## PF3 adsorbed on Ir(111), supercell area of 1.03 nm²
harmonic free energies on rev-vdW-DF2 results
remark: rough, and ignores reactions
equilibrium surface coverage at 200 °C under 10 Pa of PF3: 3.9 per nm²
equilibrium surface coverage at 300 °C under 10 Pa of PF3: 3.9 per nm²
equilibrium surface coverage at 400 °C under 10 Pa of PF3: 3.9 per nm²